An O atom (neighbours Ga at 1.95 Å (which has 5 O), Zn at 1.96 Å (4 O), Zn at 2.00 Å (4 O), In at 2.20 Å (5 O)) in amorphous indium gallium zinc oxide with an atomic ratio of In:Ga:Zn = 1:3:2 (sample 3, generated by quenching, no defect introduced, smeared by 1 eV, energy axis anchored to the peak position measured for ZnO) was studied in r²SCAN with a full core hole (remark: not checked against measurements; a learned potential made the glass), where its maximum cross-section σ$_{max}$ of the 1st of 3 O K-edge absorption peaks equals 1.18 Mb, its oxygen K-edge photoabsorption cross section at peak 2 of 3 equals 0.89 Mb and its O K-edge absorption cross section at the 3rd of 3 peaks equals 0.78 Mb.
An O atom (bonded to 1 In and 2 Ga; 3.73 Å from the defect) at interstitial H (charge -1; as H on metal; nearest metals In at 1.8 Å, Ga at 1.8 Å, Zn at 2.8 Å, Ga at 3.0 Å and In at 3.1 Å) in amorphous indium gallium zinc oxide with an atomic ratio of In:Ga:Zn = 2:3:1 was studied in r²SCAN (remark: not checked against measurements; a learned potential made the glass; usually not the lowest form at this charge; without the cell's charged background, about 0.2 eV higher per unit of positive charge; with the core hole its sign may differ), where its initial-state O 1s core-level binding energy shift relative to the O average in the defect-free film equals -0.28 eV and its initial-state O 1s core-level shift (CLS) from the same atom's binding energy in the pristine structure equals -0.34 eV.
Within optB88-vdW//rev-vdW-DF2, an adlayer of IrCp on Al/Ir-terminated IrAl(110) (1.79 nm² cell) (remark: not checked against measurements) is found to have an E$_{form}$ per adsorbate (mean, 3.9 nm⁻², reference states Ir(s), CH$_4$(g), H$_2$(g)) of 5.60 eV, an E$_{form}$ per adsorbate (mean, 4.5 nm⁻², reference states Ir(s), CH$_4$(g), H$_2$(g)) of 5.89 eV, an E$_{form}$ per adsorbate (mean, 5.0 nm⁻², reference states Ir(s), CH$_4$(g), H$_2$(g)) of 6.16 eV and an E$_{form}$ per adsorbate (mean, 5.6 nm⁻², reference states Ir(s), CH$_4$(g), H$_2$(g)) of 6.40 eV.
Within B2GP-PLYP-D3(BJ)//ωB97X-D3(BJ), gaseous WF2Cl⁻ (triplet, anion of: chlorodifluorotungsten) (remark: the singlet is spin-contaminated, so the true gap is probably about twice this) is found to have a relative electronic energy of the singlet (triplet = 0) of 0.37 eV.
Within harmonic transition-state theory on RPBE//rev-vdW-DF2, Mo(CO)3(ads) → Mo(CO)2(ads) + CO(ads) on Mo(321) is found to have a log₁₀ of the forward rate constant k$_f$ (s⁻¹) at 200 °C of 9.3, a log₁₀ of the forward rate constant k$_f$ (s⁻¹) at 300 °C of 10.0, a log₁₀ of the forward rate constant k$_f$ (s⁻¹) at 400 °C of 10.5 and a log10 of the site-normalized backward rate constant in s⁻¹ at unit coverages, 300 °C of 6.9.
a two-atom system of uncharged Sb and Bi in free space (zero of energy at infinitely separated atoms, lowest electronic state obtained) was studied in scalar-relativistic LDA (remark: not checked against measurements), where its interatomic potential at 0.9 Å equals 583.7 eV, its interatomic potential at 1 Å equals 369.5 eV and its interatomic potential at 1.1 Å equals 235.5 eV.
Within PBEsol, the band of the skeletal bend at C bonded to three C (2 modes per cell) at the reacting site after the step O-H* + Hf(MeCp)2Me(OMe) → O-Hf(MeCp)2(OMe)* + CH4 on surface-hydroxylated α-Al$_2$O$_3$(0001) with bridge-bonded OH at an areal density of 15.3 nm⁻² (in-plane cell area of 1.4 nm²) (remark: not checked against measurements; the product may have lower forms; rough, from few k-points) is found to have an I$_{IR}$ per cell (in-plane, x + y) of 84 km/mol.
Within DD-RSH-CAM, H on O's site in monoclinic ZrO2 in P21/c (on the 4e site with 3 Zr + 1 O neighbours at a mean 2.21 Å) (remark: this method missed its lab check) is found to have a highest thermodynamically stable charge state of 1 e and a lowest thermodynamically stable charge state of -1 e.
Within HSE06, a Zr$_\text{As}$ center in As$_2$Se$_3$ in #12 (Wyckoff letter i, multiplicity 4, bonded to 6 Se, mean bond length 2.68 Å) (remark: this method missed its lab check) is found to have a highest thermodynamically stable charge state of 1 e and a lowest thermodynamically stable charge state of -1 e.
the gas-phase reaction Sr(NEtMe)2 → Sr(NEtMe) + NEtMe was studied in a collision-limit estimate on r²SCAN-D4//PBE0-D3(BJ) (remark: not checked against measurements), where its maximum possible log10 k∞ at 200 °C, k∞ in s⁻¹ equals -6.3, its maximum possible log10 k∞ at 300 °C, k∞ in s⁻¹ equals -1.7 and its maximum possible log10 k∞ at 400 °C, k∞ in s⁻¹ equals 1.5.
an asymmetric Σ5 (740)/(810) [001] tilt boundary in fcc aluminum was studied in RPBE (remark: the same calculation in r2SCAN missed its lab check), where its γ$_{GB}$ equals 0.500 J/m².
Within RPBE-D3//r²SCAN+rVV10, CO adsorbed on diamond(100)-(2×1) with one H on each dimer atom (undissociated, 0.99 molecules/nm²) (remark: not checked against measurements) is found to have a ΔE$_{ads}$ (negative means binding) of -0.12 eV.
Within harmonic transition-state theory on RPBE//rev-vdW-DF2, the loss of one H atom from adsorbed CH$_2$C(O)CHC(CH$_2$)O to the Rh(111) surface, leaving CH$_2$C(O)CHC(CH)O* and H*, at an oxygen precoverage of 6.0 atoms per nm² (in-plane cell area 1.01 nm²) is found to have a log₁₀ of the forward rate constant k$_f$ (s⁻¹) at 200 °C of 2.9, a log₁₀ of the forward rate constant k$_f$ (s⁻¹) at 300 °C of 4.8, a log₁₀ of the forward rate constant k$_f$ (s⁻¹) at 400 °C of 6.2 and a log10 of the site-normalized backward rate constant in s⁻¹ at unit coverages, 300 °C of 9.9.
The band of the Mo-O stretch of O bonded to Mo and Si (mixed with the Si-O stretch of O bonded to Mo and Si; one mode per cell) at the reacting site before the step O-MoCl4* + H2O + H2O → O-MoCl3(OH)* + HCl + H2O (earlier: MoCl5 binds at O-H and loses Cl as HCl) on α-cristobalite SiO$_2$(101) surface with 4.9 single silanol groups per nm² (in-plane cell area of 1.6 nm²) was studied in r²SCAN+rVV10 (remark: such values missed their lab check in r2SCAN+rVV10), where its harmonic frequency equals 954 1/cm.
Within r²SCAN, the 10 O atoms (those within 4 Å of the defect) at interstitial H (charge -1; as H on metal; nearest metals Ga at 1.7 Å, Zn at 1.8 Å, Zn at 2.1 Å, Zn at 3.3 Å and Ga at 3.7 Å) in low-density amorphous InGaZnO$_4$ (5.53 g/cm³) (remark: not checked against measurements; a learned potential made the glass; usually not the lowest form at this charge; includes a lasting rearrangement of the glass; without the cell's charged background, about 0.2 eV higher per unit of positive charge) is found to have a mean initial-state chemical shift in O 1s binding energy with respect to the same sites in the defect-free host of -0.20 eV.
Within ωB97M-V/SMD//B3LYP-D4, the aqueous cleavage of the Ge-H bond of GeH(GeH3)2-H (a cluster model of germanium) by OH⁻ (1 further explicit water, etchant at 1 mol/L, direct path with no adduct) (remark: this method missed its lab check; with so few waters the separated reactants lie too high, so the etchant seems too reactive; ωB97M-V's barriers for Ge and SiGe are far above those from measured etch rates) is found to have a gas-phase electronic contribution to ΔG‡ at 25 °C of -26.5 kJ mol⁻¹, a solvation contribution to the Gibbs free energy of activation (implicit solvent, 25 °C) of 93.6 kJ mol⁻¹, a zero-point energy contribution to the Gibbs free energy of activation at 25 °C of -7.3 kJ mol⁻¹, a thermal enthalpy part of the Gibbs energy barrier at 25 °C of 1.9 kJ mol⁻¹ and an entropic component of the activation free energy (−TΔS, 25 °C) of 38.1 kJ mol⁻¹.
the gas-phase dissociative ionization e⁻ + ReO2Br → ReO2⁺ + Br + 2 e⁻ was studied in r²SCAN-D4//ωB97X-D3(BJ) (remark: not checked against measurements; a ground state's spin is unsure), where its minimum energy thermochemically required for the reaction at 0 K equals 13.39 eV.
Within rev-vdW-DF2, Zn(C2H5)(dmap) adsorbed on Cu(111) (dmap: 1-dimethylamino-2-propoxide) is found to have an adsorption-induced change in zero-point energy of -0.01 eV, a Bader net charge Q$_{ads}$ of -0.07 e, a Δφ on adsorption at 1.41 nm² per adsorbate of -1.06 eV and a largest harmonic frequency of the adsorbed species of 3040 1/cm.
Within r²SCAN + Landauer transport, the hcp Ru(0001) / 3.5 O atoms per nm² / fcc Rh(111) junction (listed from the bottom up, strained by up to 0.3%, close-packed rows parallel) (remark: this method missed its lab check on sharp joins of pure metals; an idealized interface; it has moments that may be an artifact; a lower structure may exist) is found to have an areal resistance of 0.423 fΩ m², a mean electron reflection probability for incidence from the lower Ru of 38.2 %, a mean probability of electron backscattering into the upper Rh for incidence from that side of 51.4 % and a Landauer–Büttiker conductance per unit area of 1.058 ×10¹⁵ S/m².
Within binary-encounter-Bethe (BEB) theory on Hartree-Fock orbitals with an ωB97M-V threshold, gaseous MoOBr (name: bromooxomolybdenum) (remark: not checked against measurements; Hartree-Fock's electronic state may differ from DFT's) is found to have an electron-impact ionisation rate coefficient for Maxwellian electrons at kT = 2 eV of 3.4e-16 m³/s, an electron-impact ionisation rate coefficient for Maxwellian electrons at kT = 3 eV of 2.5e-15 m³/s, an electron-impact ionisation rate coefficient for Maxwellian electrons at kT = 5 eV of 1.5e-14 m³/s and an electron-impact ionisation rate coefficient for Maxwellian electrons at kT = 10 eV of 7.2e-14 m³/s.
Within PBEsol, Pca2₁ ZrO$_2$ with 3.12% Ga on cation sites and 1.56% F on anion sites (mechanically free, single Zr$_{31}$GaO$_{63}$F SQS, monodomain, long axis as 1, polarization as 3, sign of P taken from the fluorite reference) (remark: not checked against measurements) is found to have a piezoelectric stress coefficient e$_{33}$ of -1.61 C/m², a piezoelectric stress coefficient e$_{31}$ of -1.80 C/m², a piezoelectric stress coefficient e$_{32}$ of -1.84 C/m², a piezoelectric stress coefficient e$_{15}$ of -0.34 C/m² and a piezoelectric stress coefficient e$_{24}$ of 0.77 C/m².
The reaction Si-C + H2 → Si-H + H-C of one molecule with one Si-C bond in amorphous Si$_{40}$O$_{40}$N$_{18}$C$_{10}$H$_{14}$ cell representing SiOCN with 11 at.% H (at one 1.93 Å bond picked as typical, with the attacked Si bonded to 1 O, 1 N and 2 C, and the leaving C to 4 Si at angles of 102°, 107° and 113° to the bond) was studied in r²SCAN on r²SCAN+rVV10 geometries (remark: barely checked against measurements; the glass is a bond-switching model; other bonds change too; probably about 0.2 eV too low, to judge by coupled cluster on molecules), where its ΔE‡ (relative to the separated gas molecule and glass) equals 2.86 eV and its barrier to reaction from the molecule's energetically most favourable state beside the bond equals 0.96 eV.
Within r²SCAN+rVV10, free-standing monolayer 1H-MoS$_2$ with one Nb_Mo substitutional defect and one adsorbed Sb atom (remark: not checked against measurements; assumes that the spin changes freely) is found to have an energy barrier for passing through the monolayer from the landing site of 6.71 eV.
Within ωB97X-D3(BJ), the HfI$_4$ + HCl → HfClI$_3$ + HI TS (protolysis, gas phase) (on the S = 0 spin surface) is found to have a d(H–I) of the forming bond of 1.84 Å and a Mayer bond order of the developing hydrogen–iodine bond of 0.52.
the gas-phase dissociative ionization e⁻ + MoCl5(SMe2) → MoCl5 + Me2S⁺ + 2 e⁻ was studied in B2GP-PLYP-D3(BJ)//ωB97X-D3(BJ) (remark: not checked against measurements), where its minimum energy thermochemically required for the reaction at 0 K equals 9.51 eV.
A Si dangling bond (backed by three C) with added F (charge +1; spin moment 1 μB; at the interface; nearest its centre are F at 0.8 Å, Si at 0.8 Å and C at 2.2 Å) in a stack of SiO$_2$ layer on the 4H-SiC(11$\bar{2}$0) surface was studied in PBEsol on HSE06 geometries (remark: atoms' shifts narrowly missed their lab check; one small model of the interface; includes a wider rearrangement of the stack), where its change in initial-state O 1s binding energy caused by the defect at one atom 3.1 Å from its centre equals 0.28 eV, its initial-state Si 2p BE shift due to the defect for the atom with the lower of 2 distinct values 3.2 Å from its center equals 0.45 eV, its defect-induced chemical shift of the silicon 2p binding energy (initial state, one atom, higher-valued of 2 environments at 3.2 Å from the defect centre) equals 0.77 eV, its change in initial-state C 1s binding energy caused by the defect at one atom 3.2 Å from its centre equals 1.02 eV, its change in initial-state Si 2p binding energy caused by the defect at one atom 3.3 Å from its centre equals 0.35 eV and its initial-state O 1s BE shift due to the defect for the atom with the lower of 2 distinct values 3.3 Å from its center equals 0.66 eV.
the gas-phase reaction BMe2(tBu) → BHMe2 + Me2C=CH2 was studied in PBE0-D3(BJ), where its magnitude of the imaginary frequency at the transition state equals 396 1/cm, its d$_{TS}$(C-H), breaking bond equals 1.747 Å, its d$_{TS}$(B-C), breaking bond equals 1.867 Å and its interatomic distance between boron and hydrogen in the transition state, for the bond that forms equals 1.241 Å.
Within scalar-relativistic ωB97M-V, a two-atom system of uncharged Si and Zr in free space (head-on approach along the lowest potential curve found, at the stated c.m. energy) (remark: not checked against measurements) is found to have a minimum interatomic separation R$_{min}$ in a collision at 1000 eV of 0.517 Å and a minimum interatomic separation R$_{min}$ in a collision at 3000 eV of 0.343 Å.
An O atom (bonded to 3 In and 1 Zn; 2.69 Å from the defect) at an O vacancy (charge 0; the missing O was bonded to 2 In, 1 Ga and 1 Zn; nearest metals Ga at 1.8 Å, In at 2.1 Å, In at 2.1 Å, Zn at 2.5 Å and Ga at 3.5 Å) in amorphous In-Ga-Zn oxide (In:Ga:Zn = 5:1:3) was studied in LAK on r²SCAN geometries (remark: such values missed their lab check; a learned potential made the glass), where its nuclear quadrupole coupling constant C_Q of ¹⁷O equals -3.15 MHz.
The reaction O-H* + Hf(NMe2)4 → O-Hf(NMe2)3* + HNMe2 (Hf(NMe2)4 = tetrakis(dimethylamido)hafnium) at a full inhibitor layer of bis(dimethylamino)dimethylsilane (bound by SiMe2(NMe2)2 + H* → SiC4H12N* + C2H7N; 2.0 per nm²) on β-Si$_3$N$_4$(0001) surface with OH and NH densities of 6.0 and 6.0 nm⁻², respectively (A = 1.50 nm² per cell) was studied in HSE06-D3(BJ)//r²SCAN+rVV10 (remark: not checked against measurements; the separated products may be too high; the slab has a lower form), where its ΔE$_{rxn}$ (separated reactants → separated products) equals 0.84 eV.
Within rev-vdW-DF2, MoCl$_5$* on Si-terminated Mo$_5$Si$_3$(110) is found to have an adsorption-induced change in zero-point energy of 0.04 eV, a Bader net charge Q$_{ads}$ of -1.64 e, a Δφ on adsorption at 1.01 nm² per adsorbate of 0.52 eV and a largest harmonic frequency of the adsorbed species of 341 1/cm.
Trimethylaluminium adsorbed on a full inhibitor layer of bis(dimethylamino)dimethylsilane (bound by SiMe2(NMe2)2 → SiC4H12N* + C2H6N*; 1.3 per nm²) on clean (110) surface of tungsten (cell footprint 1.48 nm², gas pressure set to 10 Pa) was studied in transition-state theory on rev-vdW-DF2//r²SCAN+rVV10 (remark: not checked against measurements; with estimated vibrations), where its common logarithm of the fraction of sites occupied by the intact molecule at equilibrium at 250 °C, disregarding reactions equals -8.2.